Simulation summary

formula & symmetry & system & functional & result \\
\hline
W$_{3}$Ta$_{4}$ZrC$_{8}$ & No. 160 & ε$_{biax}$ = -1.6% in the (0001) plane & DFT-PBEsol & V/N 10.7 Å³/atom \\
InAuH$_{4}$ & No. 65 & - & PBE+D3(BJ) & calculated electronic band gap 0.00 eV \\
hafnium germanate & No. 31 & - & vdW-DF2 & electron band mass 0.65 mₑ \\
NiAl7 & Cmmm & -2% uniaxial strain along [100] & PBE+rVV10L & density of states N(E) averaged over approximately E$_{F}$ ± 0.2 eV 0.389 states/eV per atom \\
ordered In$_{1.5}$Al$_{0.5}$O$_{3}$ & No. 146 & - & SevenNet-0 (machine-learned potential) & lowest zone-center optical phonon frequency (negative if imaginary) 123.4 cm⁻¹ \\
Hf2Zr3VN6 & C2 & -1.5% uniaxial strain along [010] & DFT-r2SCAN & density of states N(E) averaged over approximately E$_{F}$ ± 0.4 eV 0.362 states/eV per atom; strain-induced change in total energy 2.705 meV atom⁻¹; uniaxial stress σ (positive in tension) -5.167 GPa \\
cupric oxide & No. 131 & +1.5% [110]/[001] shear strain & DFT-PBE & density of states N(E) averaged over approximately E$_{F}$ ± 0.2 eV 0.563 states/eV per atom; average band velocity magnitude at E$_{F}$ 2.916 10⁵ m/s; strain-induced change in total energy 0.101 meV atom⁻¹; shear stress 0.204 GPa \\
PbGe$_{2}$SiO$_{8}$ & No. 5 & uniaxial strain ε = +1% along [100] & DFT-PBE & a-axis length 7.156 angstrom; cell parameter along the b axis 7.090 angstrom; c lattice constant 7.750 angstrom; volumetric mass density 4.295 g/cm3; average nearest-neighbor distance 1.751 angstrom; d$_{min}$(Si–first shell) 1.648 angstrom \\